Computed values

## rhombohedral Rb3Cr4F12 [R-3, rhombohedral]
r2SCAN+U results
density: 4.06 g/cm³